DFT results

1. Zn-ZIF with CN at the 2-position and H at the 4- and 5-positions of the linker: PBE-D3 static dielectric constant ε_s 2.60, mass density 1.03 g/cm^3, diameter of the largest included sphere (D_i) 9.79 angstrom
2. SiO2 with the LAU topology and 0 CF2 bridges: PBE perturbation theory for the electronic part and Born charges, with r²SCAN-D4 force constants static dielectric constant ε_s 3.22